Computed values

compound & case & functional & remark & atomic s spin population ρ_s in the PAW sphere [electrons] & p component of the local spin magnetization in the PAW sphere [electrons] & spin-up minus spin-down d occupation in the atom's PAW sphere [electrons] \\
\hline
amorphous InGaZnO4 & In atom (neighbours O at 2.04, 2.13, 2.19, 2.20 and 2.24 Å; nearest metal Ga at 3.13 Å; 2.39 Å from the defect) at an O vacancy (charge +1; the missing O was bonded to 1 In, 1 Ga and 2 Zn; nearest metals Ga at 1.9 Å, Zn at 2.3 Å, In at 2.4 Å, Zn at 2.4 Å and In at 3.6 Å) & HSE06 on r²SCAN geometries & a learned potential made the glass; it may ionize in a larger cell; this form is never the stable one in HSE06 & 0.006 & 0.004 & 0.003 \\